DFT results

bismuth disulfide (space group C2/m, no. 12)
functional: r2SCAN+rVV10
crystal density: 6.29 g/cm³
decomposition energy (negative if stable): 10 meV per atom
cohesion energy: 3.24 eV/atom